Calculated properties

| crystal | symmetry | case | theory | remark | result |
|---|---|---|---|---|---|
| NbVMnH | C2/m | - | GGA-PBEsol | the magnetic order is undecided | net moment 0.0 μB per atom |
| LiFeMoO4Cl | P2_1/m, #11 | - | HSE | - | net moment 0.0 μB per atom |
| AuRuF7 | P2_1/c, #14 | - | HSE06+D3 | - | energy of formation -1.4 eV per atom |
| HfTi2N4 | R-3m, #166 | - | r²SCAN | - | density 5.74 g/cm³; energy above competing phases 133 meV/atom; cohesive energy 6.61 eV/atom |
| LiMg7Fe8Ge8 | P4mm | - | r²SCAN | - | density 5.25 g/cm³; energy above competing phases 51 meV/atom; cohesive energy 3.58 eV/atom; states at Fermi level 0.42 per eV per atom |
| BaSr3Ag4Bi4 | P2/m | (11-1) surface | r2SCAN+rVV10 | - | surface energy 0.7 J/m² |
| Mn11W3N14 | C2, #5 | - | r²SCAN | - | calculated band gap 0.0 eV |
| MgZnBeS3 | Cc, #9 | - | r2SCAN+rVV10 | - | net moment 0.0 μB per atom |